Simulation summary

When the aqueous conversion of [Bi(CH3N5)(OH)(H2O)5]²⁺ (distorted pentagonal bipyramidal, singlet, ligand bound by 1 ring N, protonated at ring N) to [Bi(CH3N5)(OH)(H2O)4]²⁺ (pentagonal pyramidal, singlet, ligand bound by 1 ring N, protonated at ring N) (balanced by liquid water; ligand, in any protonation state: 5-aminotetrazolate) is calculated with LC-ωPBE-D3(BJ)/SMD//B3LYP-D4 with no outer waters (remark: not checked against measurements), the standard free energy change ΔG° at 25 °C is -2.6 kJ mol⁻¹.

When the aqueous conversion of [TaO(C2H4NO2)(OH)2(H2O)] (distorted octahedral, singlet, ligand bound by 1 amine N and 1 carboxyl O) to [Ta(C2H4NO2)(OH)4] (octahedral, singlet, ligand bound by 1 amine N and 1 carboxyl O) (balanced by liquid water; ligand, in any protonation state: glycinate) is calculated with ωB97M-V/SMD//B3LYP-D4 with no outer waters (remark: not checked against measurements), the standard free energy change ΔG° at 25 °C is -7.8 kJ mol⁻¹.

When the aqueous conversion of [SnCl3]⁻ (trigonal pyramidal, singlet) to [SnCl3(H2O)]⁻ (seesaw, singlet) (H₂O(l) used to balance the equation) is calculated with ωB97M-V/SMD//B3LYP-D4 with 12 explicit outer waters and a learned potential's vibrations (remark: not checked against measurements; unsure by about 10 kJ/mol), the standard free energy change ΔG° at 25 °C is 14.0 kJ mol⁻¹.

We ran ωB97M-V/SMD//B3LYP-D4 with no outer waters on the aqueous conversion of [TiO(C2H6O7P2)(H2O)3] (distorted octahedral, singlet, ligand bound by 2 phosphoryl O, protonated at alcohol O and phosphoryl O ×2) to [Ti(C2H6O7P2)(OH)2(H2O)] (octahedral, singlet, ligand bound by 1 alcohol OH and 2 phosphoryl O, protonated at coordinated alcohol O and phosphoryl O ×2) (balanced by liquid water; ligand, in any protonation state: 1-hydroxyethane-1,1-diphosphonate) (remark: not checked against measurements) and found that its standard free energy change ΔG° at 25 °C is 10.6 kJ mol⁻¹.

When the aqueous conversion of [Ru(C6H15NO3)(H2O)3]³⁺ (octahedral, doublet, ligand bound by 2 alcohol OH and 1 amine N, protonated at alcohol O and coordinated alcohol O ×2) to [Ru(C6H16NO3)(OH)(H2O)4]³⁺ (octahedral, doublet, ligand bound by 1 alcohol OH, protonated at alcohol O ×2, amine N and coordinated alcohol O) (balanced by liquid water; ligand, in any protonation state: triethanolamine) is calculated with ωB97M-V/SMD//B3LYP-D4 with no outer waters (remark: not checked against measurements), the standard free energy change ΔG° at 25 °C is 37.4 kJ mol⁻¹.

When the aqueous conversion of [CoCl5(OH)]³⁻ (octahedral, singlet) to [CoCl5(OH)]³⁻ (octahedral, quintet) is calculated with LC-ωPBE-D3(BJ)/SMD//B3LYP-D4 with no outer waters (remark: not checked against measurements; a closed shell was kept, though an open one is lower), the standard free energy change ΔG° at 25 °C is -11.9 kJ mol⁻¹.

We ran ωB97M-V/SMD//B3LYP-D4 with no outer waters on the aqueous conversion of [Mn(C6H5N3)(H2O)5]²⁺ (octahedral, sextet, ligand bound by 1 ring N, protonated at ring N) to [Mn(C6H5N3)(H2O)6]²⁺ (pentagonal bipyramidal, sextet, ligand bound by 1 ring N, protonated at ring N) (balanced by liquid water; ligand, in any protonation state: benzotriazole) (remark: not checked against measurements) and found that its standard free energy change ΔG° at 25 °C is 24.7 kJ mol⁻¹.

When the aqueous conversion of [Cr(OH)(H2O)4]⁺ (square pyramidal, quintet) to [Cr(OH)(H2O)3]⁺ (square planar, quintet) (balanced by liquid water) is calculated with ωB97M-V/SMD//B3LYP-D4 with no outer waters (remark: not checked against measurements), the standard free energy change ΔG° at 25 °C is 6.8 kJ mol⁻¹.

We ran PBE0-D3(BJ)/SMD//B3LYP-D4 with no outer waters on the aqueous conversion of [BaF(OH)(H2O)7] (distorted tricapped trigonal prismatic, singlet) to [BaF(OH)(H2O)5] (capped trigonal prismatic, singlet) (balanced by liquid water) (remark: not checked against measurements) and found that its standard free energy change ΔG° at 25 °C is -9.8 kJ mol⁻¹.

We ran PBE0-D3(BJ)/SMD//B3LYP-D4 with no outer waters on the aqueous conversion of [Sc(NH3)(H2O)7]³⁺ (square antiprismatic, singlet) to [Sc(NH3)(H2O)6]³⁺ (capped trigonal prismatic, singlet) (H₂O(l) used to balance the equation) (remark: not checked against measurements) and found that its standard free energy change ΔG° at 25 °C is -12.6 kJ mol⁻¹.

When the aqueous conversion of [YCl(OH)(H2O)6]⁺ (dodecahedral, singlet) to [YCl(OH)(H2O)4]⁺ (octahedral, singlet) (H₂O(l) used to balance the equation) is calculated with PBE0-D3(BJ)/SMD//B3LYP-D4 with no outer waters (remark: not checked against measurements), the standard free energy change ΔG° at 25 °C is -3.7 kJ mol⁻¹.

When the aqueous conversion of [Co(C2H4O7P2)(H2O)3]⁻ (octahedral, quintet, ligand bound by 1 alcohol O and 2 phosphoryl O, protonated at phosphoryl O) to [Co(C2H5O7P2)(OH)(H2O)3]⁻ (octahedral, singlet, ligand bound by 2 phosphoryl O, protonated at alcohol O and phosphoryl O) (balanced by liquid water; ligand, in any protonation state: 1-hydroxyethane-1,1-diphosphonate) is calculated with LC-ωPBE-D3(BJ)/SMD//B3LYP-D4 with no outer waters (remark: not checked against measurements; a ligand is largely a radical, so the oxidation state is only formal), the standard free energy change ΔG° at 25 °C is 31.0 kJ mol⁻¹.